[r²SCAN] KBaGdWO6 (F-43m) (remark: the magnetic order is undecided): maximum local magnetic moment = 6.84 μ_B, saturation magnetic polarisation Js = 0.55 T, energy advantage of parallel spin alignment over the best alternative arrangement = 0.0 meV per magnetic atom